DFT results

Calculations on NbCr2 on Si(110) with DFT-r2SCAN yield an interface energy of 0.26 J/m².